DFT results

r2SCAN meta-GGA predicts that ScAm2TaO6 (space group No. 14) has a calculated E_g of 0.35 eV.
HSE06 hybrid DFT gives C17H15N3O4S (space group P-1) a calculated E_g of 2.93 eV.
r²SCAN+rVV10 predicts that Rb2AcUS4 (space group No. 10) has a calculated E_g of 0.17 eV.
r²SCAN+rVV10 gives Sr5Sn2P6 (space group No. 55) a calculated E_g of 0.38 eV.
r2SCAN meta-GGA gives MgTiRhPd (space group No. 216) a calculated E_g of 0.00 eV.
HSE06 hybrid DFT gives IrVTe4 (space group No. 31) a calculated E_g of 0.00 eV.
HSE06 hybrid DFT gives Na2Ni(CO3)(PO4) (space group No. 1) a calculated E_g of 0.53 eV.
HSE06 hybrid DFT predicts that Li3PoO3(OH) (space group No. 11) has a calculated E_g of 4.77 eV.